isolated neutral Rb–Cs atom pair, lowest electronic state found, relative to the separate atoms
functional: scalar-relativistic Hartree-Fock
remark: not checked against measurements
V(r = 0.35 Å): 8007.6 eV
V(r = 0.4 Å): 5496.3 eV
V(r = 0.45 Å): 3920.9 eV
V(r = 0.5 Å): 2907.3 eV
V(r = 0.6 Å): 1704.5 eV
V(r = 0.7 Å): 1024.4 eV